Within HSE06 ΔSCF on r2SCAN+rVV10 geometries, a C atom (bonded to 2 H, C and Al; one of 3 alike) of intact adsorbed AlEt3 on CH3-terminated amorphous SiO2 (4.1 Si-CH3 nm⁻²) (surface coverage 0.69 nm⁻²) (remark: its lab check passed, but had no case like this; one small patch, and a learned potential made the glass; at best metastable, as a reacted form is lower) is found to have a binding energy E_b of the carbon 1s level with respect to the vacuum level of the surface without adsorbates (calibrated to one measured line) of 287.66 eV.